1. hydroxylated m-HfO$_2$($\bar{1}$11) with 2.3 terminal OH, 2.3 bridging OH and 2.3 H$_2$O per nm², Hf atom (in C6H19HfN3; bonded to 3 N, and to 3 O of the surface) of reacted Hf(NMe2)4 (split into C6H19HfN3 (with H from the slab, on Hf and O) and C2H7N (with H from the slab, with no bond to the surface)), adsorbed at a surface density of 0.76 × 10¹⁴ per cm²: r2SCAN ΔSCF on r2SCAN+rVV10 geometries (remark: its lab check passed, but had no case like this; other products may be lower; less sure for a transition metal in a compound) Hf 4f7/2 relative binding energy (substrate line set to zero) -0.05 eV, initial-state term of ΔE$_B$(Hf 4f7/2) relative to the substrate line -0.05 eV, Hf 4f7/2 final-state shift vs. the substrate line 0.00 eV
2. AlN(0001) surface with three F atoms per four surface Al atoms, Hf atom (bonded to 4 N, and to 2 F of the surface) of intact adsorbed Hf(NMe2)4, adsorbed at a surface density of 1.00 × 10¹⁴ per cm²: PBEsol ΔSCF on r2SCAN+rVV10 geometries (remark: not checked against measurements; the slab has an unscreened polarization field; partly dissociated, with a bond stretched by over 18%; a bond of the surface opens; less sure for a transition metal in a compound) Hf 4f7/2 chemical shift ΔE$_B$ relative to Hf with 4 N nearest neighbours in Hf(NMe2)4 vapour 1.99 eV